DFT results

Crystal & Symmetry & Functional & Result \\
\hline
NbAgCu4 & F-43m & MS-B86bl & D(E) averaged from about 0.2 eV below to about 0.2 eV above E_F 0.446 states/eV per atom \\
BaMgZn2Ga2 & P-3m1 & HSE06 hybrid DFT & D(E) averaged from about 0.2 eV below to about 0.2 eV above E_F 0.382 states/eV per atom; arithmetic mean of the Voigt and Reuss shear moduli 30.33 GPa; aggregate Young's modulus Y (VRH) 74.96 GPa; elastic constant C11 105.2 GPa; elastic constant C12 29.69 GPa; elastic constant C13 19.08 GPa \\
tetragonal Y2Ti2GeSi & P4mm, #99 & HSE06 hybrid DFT & D(E) averaged from about 0.2 eV below to about 0.2 eV above E_F 0.731 states/eV per atom \\
tetragonal Mg2Ir2P & P4/mbm, #127 & vdW-DF-cx & D(E) averaged from about 0.2 eV below to about 0.2 eV above E_F 0.550 states/eV per atom \\